{"compound": "orthorhombic Ir2Si", "space_group": "Pnma", "system": "bismuth on the iridium site (site 1 of 2), sublattice concentration 1/16", "method": "r2SCAN", "substitution energy [eV]": 3.83}
{"compound": "wurtzite GaP", "system": "boron atom occupying a gallium lattice site (BGa), 1 out of 18", "method": "r2SCAN", "substitution energy [eV]": 1.27}